DFT results

[r²SCAN+rVV10 and r²SCAN] Zn4TeSe3 (space group P-43m, No. 215): αe = 0.338, electron polaron binding energy = 10 meV, electron polaron effective mass = 0.14 m_e, hole Fröhlich coupling constant = 0.722, polaron binding energy for holes = 22 meV, polaron-renormalized hole effective mass = 0.72 m_e